Computed values

crystal & symmetry & system & functional & enthalpy of formation [eV per atom] & measured \\
\hline
Ti2SiB2 & P63/mmc & - & DFT-r2SCAN & -0.9 & - \\
CuInP2Se6 & P31c & - & DFT-PBE & -0.2 & - \\
TiPdP8 & P-31c & - & DFT-r2SCAN & -0.4 & - \\
Ca3Bi6Te2Cl8 & R-3m & - & r2SCAN+rVV10 & -1.5 & - \\
K4MnO3I2 & C2/m & - & r2SCAN+rVV10 & -1.8 & - \\
Be2(BO3)Br & R-3c & - & DFT-r2SCAN & -2.5 & - \\
Sm2CoCrO6 & P2_1/c & - & DFT-r2SCAN & -2.9 & - \\
GdTe2O5Cl & P4/nmm & - & r2SCAN+rVV10 & -1.9 & - \\
NiZnGe & Pnma & - & DFT-r2SCAN & -0.2 & - \\
V5S8 & C2/m & - & DFT-r2SCAN & -1.2 & - \\
marcasite CrSb2 & - & - & DFT-PBE & 0.0 & - \\
CaFeO3 & R3 & - & DFT-r2SCAN & -2.2 & - \\
LaVC2 & P6_3/mmc & treated as non-magnetic & DFT-r2SCAN & -0.3 & - \\
Cs2Hg3Sn2 & I213 & - & DFT-PBE & -0.2 & - \\
elpasolite Rb2KAlF6 & - & - & DFT-PBE & -3.2 & - \\
Cs3PaS4 & Pnma & - & r2SCAN+rVV10 & -1.6 & - \\
MnF3 & Immm & - & r2SCAN+U & -2.7 & MnF3 (C2/c): formation enthalpy -1071.1 kJ/mol (298 K) \\
CaCo2O4 & P2/m & treated as non-magnetic & r2SCAN+U & -1.8 & - \\
Tl2Ag2TeS & P2_1/m & - & r2SCAN+rVV10 & -0.2 & - \\
TlAl3Te5 & Cc & - & DFT-r2SCAN & -0.6 & - \\
BeMnSiO4 & P2_1 & - & r2SCAN+U & -2.8 & - \\
Ca2CrReO6 & P21/c & - & r2SCAN+U & -2.6 & - \\
Zr5AlSn3 & P63/mcm & - & DFT-PBE & -0.6 & - \\
ScSnSeSCl & Pnma & treated as non-magnetic & DFT-PBE & -1.3 & - \\